1. CuDy3O (132) surface (Cmcm): DFT (r2SCAN) work function 2.88 eV
2. Zn2GeS4 (I-42m): hybrid DFT (HSE06) lattice thermal conductivity in its best direction at 300 K by the Boltzmann equation in HSE06 17.05 W/(m K), rise in the lattice thermal conductivity in HSE06 at 300 K with one isotope of each element 4.52 %
3. AlCdSbS (R3m), temperature: 300, mass of: S, mass: 79.0: Boltzmann equation in r2SCAN+rVV10, with S's mass set to 79 share of the lattice thermal conductivity that is tunnelling between modes at 300 K by the Boltzmann equation in r2SCAN, with one element's mass changed 0.62 %, share of the heat-carrying phonons' scattering that is by four-phonon collisions at 300 K by the Boltzmann equation in r2SCAN, with one element's mass changed 16.6 %, free path beyond which half of the heat is carried at 300 K by the Boltzmann equation in r2SCAN, with one element's mass changed 64.5 nm, lattice thermal conductivity along a at 300 K by the Boltzmann equation in r2SCAN, with one element's mass changed 8.21 W/(m K), lattice thermal conductivity along b at 300 K by the Boltzmann equation in r2SCAN, with one element's mass changed 8.21 W/(m K), lattice thermal conductivity along c at 300 K by the Boltzmann equation in r2SCAN, with one element's mass changed 7.20 W/(m K)
4. TiK3S3 (C2/m): r2SCAN+rVV10 shear modulus 9 GPa, Young's modulus 23 GPa
5. silver(I) sulfite (102) surface (P21/c): r2SCAN+rVV10 surface energy 0.46 J/m2
6. TaMoN (P4/nmm): DFT (r2SCAN) root-mean-square Fermi velocity 7.88 10⁵ m/s, plasma frequency along a 6.62 eV, plasma frequency along b 6.62 eV, plasma frequency along c 2.05 eV
7. Ta3Mo (Immm): DFT (r2SCAN) logarithmic mean energy of the phonons that couple in r2SCAN 14.7 meV, London penetration depth without defects in r2SCAN 37 nm, coherence length without defects in r2SCAN 269 nm, spread of the superconducting gap over the Fermi surface in r2SCAN 51 %, product of λ and the phonons' mean square energy in r2SCAN 166 meV²
8. PtLa2Si2 (100) surface (C2/m): DFT (r2SCAN) surface energy 1.04 J/m2